First-principles data

crystal & system & functional & remark & core-level Ir 4f7/2 binding energy (from the Fermi level, calibrated to one measured line) [eV] & core-level Ir 4f7/2 binding-energy shift (relative to the substrate's own line) [eV] & initial-state part of the Ir 4f7/2 shift (relative to the substrate's own line) [eV] & final-state (screening) part of the Ir 4f7/2 shift (relative to the substrate's own line) [eV] \\
\hline
Ir(111)-(2×2) with 0.25 ML of O in fcc sites & surface Ir atom (bonded to 9 Ir, and to C of the adsorbate; 1.1 Å below the adsorbate-free surface's top heavy atom) beside the adsorbed product of the step RuCp2 → C10H9Ru* + H* (RuCp2 dissociates at a C-H bond of a ring), coverage 0.98 per nm² & r2SCAN ΔSCF on r2SCAN+rVV10 geometries & its lab check passed, but had no case like this; the product may have lower forms & 60.47 & -0.34 & -0.48 & 0.14 \\